crystal	case	method	remark	result
a shorted capacitor of polar (Pca21) Hf0.5Zr0.5O2 (001) between Si-ended MoSi2(001) electrodes	8 cation planes thick, ordered alloy, tetragonal MoSi2 strained to fit the film, abrupt single-domain model, polarization counted from cubic fluorite, polarized from bottom to top, with one O moved from the film's outermost layer into the electrode at the top interface, one per 53 Å², neutral cell	spin-polarized r2SCAN+rVV10 on geometries relaxed without spin	not checked against measurements; an unfinished lab check has two electrodes in the wrong order	energy to remove that O from the film and insert it into the electrode 4.40 eV
wurtzite AlN co-doped with Mg (4.17% of cation sites) and Ta (2.08% of cation sites)	fully relaxed, single Al45Mg2TaN48 SQS, single domain	DFT (LDA)	the same calculation in r2SCAN+rVV10 missed its lab check	d33 7.2 pm/V; d31 -2.9 pm/V; d15 -3.2 pm/V; film piezoelectric modulus d33,f under substrate clamping, along c 5.22 pm/V
amorphous Al2O3 with 7.2×10¹⁴ OH/cm²	reaction Mo(MeCp)(CO)2(NO) → Mo(MeCp)(CO)(NO)* + CO (Mo(MeCp)(CO)2(NO) = dicarbonyl(methylcyclopentadienyl)(nitrosyl)molybdenum) at a full inhibitor layer of acetylacetone (enol) (bound by Hacac + OH* → C5H7O2* + H2O; 3.6 per nm²), simulation cell cross-section 1.11 nm²	r2SCAN+rVV10	a surface atom is drawn up, over an unknown barrier; an unconfirmed saddle; one patch of a glass that a learned potential made; the slab has a lower form	d(Mo–O) of the reacting pair at the TS 2.24 Å; d(Mo–C) of the reacting pair at the TS 2.50 Å
gaseous NbH2⁻	quintet, anion of: niobium dihydride	ωB97X-D3(BJ)	-	E_ZPE 0.203 eV